1. amorphous mixed oxide of indium, gallium and zinc in the atomic proportions 2:1:1, In atom (neighbours O at 2.07, 2.10, 2.15, 2.19 and 2.40 Å; nearest metal Zn at 3.31 Å; 3.0 Å from the defect) at interstitial H (charge +1; as a hydroxyl; nearest metals Zn at 2.3 Å, Zn at 2.3 Å, In at 2.6 Å, Ga at 2.8 Å and In at 3.0 Å): HSE06 ΔSCF on r2SCAN geometries (remark: not checked against measurements; a learned potential made the glass; without the cell's charged background, about 0.2 eV higher per unit of positive charge) core-level In 3d binding-energy shift (relative to its element's mean in the defect-free film) 0.69 eV
2. CuAl2 in I4/mcm, Ar trapped at a vacancy of Al: DFT (r2SCAN) (remark: not checked against measurements; the small cell strains the interstitial, raising its energy) log10 of the vacancies per host atom needed to trap half of the Ar (100 °C) -34.7, log10 of the vacancies per host atom needed to trap half of the Ar (400 °C) -19.4, log10 of the vacancies per host atom needed to trap half of the Ar (800 °C) -12.3
3. alpha-quartz SiO2 in P3221, interstitial Na, net spin 0 μB at charge +1 and 1 μB at charge 0: HISS (remark: one charge is never the lowest (negative U)) mass-weighted displacement ΔQ between the charge states (+1/0) 7.54 amu^½ Å, largest displacement of an atom between the charge states (+1/0) 0.79 Å
4. isolated neutral K–Bi diatomic system, lowest electronic state found: scalar-relativistic r2SCAN energy of the next electron configuration found above the lowest (0.45 Å apart) 1 eV, energy of the next electron configuration found above the lowest (0.6 Å apart) 0.02 eV, energy of the next electron configuration found above the lowest (0.8 Å apart) 0.76 eV, energy of the next electron configuration found above the lowest (0.9 Å apart) 0.22 eV, energy of the next electron configuration found above the lowest (1 Å apart) 0.87 eV, energy of the next electron configuration found above the lowest (2 Å apart) 0.91 eV
5. reaction Si(CF3)Cl2(g) + e⁻ → Si(CF3)Cl⁺(g) + Cl⁻(g) + e⁻: ωB97M-V//ωB97X-D3(BJ) (remark: not checked against measurements) thermochemical threshold energy at 0 K 9.04 eV
6. indium zinc oxide (amorphous, 1 In per 5 Zn), Zn atom (bonded to 4 O at 1.92 to 1.99 Å), defect-free, quenched sample 1: LAK on r2SCAN geometries (remark: such values missed their lab check; a learned potential made the glass) quadrupole coupling C_Q of ⁶⁷Zn 12.4 MHz
7. an isolated pair of neutral C and S atoms, lowest electronic state found, relative to the separate atoms: scalar-relativistic Hartree-Fock (remark: not checked against measurements) interaction energy (0.8 Å apart) 67.61 eV, interaction energy (0.9 Å apart) 38.05 eV, interaction energy (1 Å apart) 19.23 eV, interaction energy (1.1 Å apart) 7.887 eV, interaction energy (1.2 Å apart) 1.357 eV, interaction energy (1.3 Å apart) -2.146 eV
8. cubic tantalum metal in Im-3m, randomly distributed substitutional Al on Ta sites, 3.0 per 100 lattice sites, atoms at rest, averaged over directions: LDA + Kubo-Greenwood on PBEsol geometries (remark: not checked against measurements) residual resistivity 15.8 μΩ cm, residual resistivity per defect concentration 5.3 μΩ cm per % of sites
9. fcc Cu(111) with 7.9 × 10¹⁴ F atoms/cm², randomly deposited and annealed, mean of 2 samples, 89 Å² surface cell: r2SCAN + Boltzmann transport (remark: this method missed its lab check) diffuseness 1 - p of electron scattering (share of drift momentum lost, 0 if specular) 0.572, added resistivity times thickness per surface of a thick film 6.67 μΩ cm nm
10. Si on Zn's site with added H near the interface of amorphous Al2O3 on amorphous InGaZn4O7, 2.6 Å into the amorphous InGaZn4O7 from interface 1: DFT (r2SCAN) (remark: one site in one model; not checked against measurements) binding energy (positive if bound) relative to a free H atom (charge +2 before and after) 0.28 eV
11. indium cluster (n = 6) on a graphene support, unreacted with the surface: DFT-PBEsol (remark: the same calculation in r2SCAN+rVV10 missed its lab check) energy of the heaped or upright form less the flat-lying form -0.39 eV
12. pristine am-InGaZnO4 surface, N atom (bonded to 2 C and Hf, and to In of the surface) of intact adsorbed Hf(NMe2)4, coverage 0.86 per nm²: HSE06 ΔSCF on r2SCAN+rVV10 geometries (remark: not checked against measurements; one small patch, and a learned potential made the glass; partly dissociated, with a bond stretched by over 18%) core-level N 1s binding-energy shift (relative to N bonded to 2 C and Hf in gaseous Hf(NMe2)4) 1.00 eV